Within MACE-MPA-0 (machine-learned potential), Ag8S [Immm, no. 71] (started as Immm) is found to have an E_f of 0.15 eV atom⁻¹.